Calculated properties

Q: What does r²SCAN+rVV10 give for CO (one molecule) on hexagonal bilayer SiO$_{2}$ (free-standing, no defects) (physically adsorbed)?
A: The center-of-mass height h$_{COM}$ measured from the sheet midplane is 4.47 Å, the angle between the line from the molecule's O to its C and the normal that points away from the sheet is 62 degrees, the Bader charge of the molecule is 0.00 e, the min. r(C_mol···O_sheet) is 3.22 Å, the shortest distance from the molecule's O to the sheet's O is 3.24 Å and the min. r(C_mol···Si_sheet) is 3.88 Å.

Q: What does r²SCAN+rVV10 give for one molecule of CH$_{4}$ on a suspended monolayer h-BN membrane lacking one nitrogen atom and the three atoms bonded to it (all 6 pore-rim atoms replaced by oxygen) (physically adsorbed)?
A: The center-of-mass height h$_{COM}$ measured from the sheet midplane is 2.44 Å, the lateral distance of the center of mass from the defect center is 0.02 Å, the Bader charge of the molecule is 0.00 e, the min. r(H_mol···O_sheet) is 2.88 Å, the longest C-H bond length in the molecule is 1.091 Å and the maximum atomic displacement Δr$_{max}$ within the membrane is 0.03 Å.

Task: estimate the r²SCAN+rVV10 result for one HCl molecule on free-standing graphene with a six-atom hole (one ring) whose 6 rim atoms are replaced by O (at the transition state for passing through).
Answer: center-of-mass height h$_{COM}$ measured from the sheet midplane 0.00 Å, lateral distance of the center of mass from the defect center 0.09 Å, acute angle between the line from the molecule's Cl to its H and the sheet's normal 90 degrees, Bader charge of the molecule -0.01 e, min. r(H_mol···O_sheet) 1.70 Å and min. r(Cl_mol···O_sheet) 2.72 Å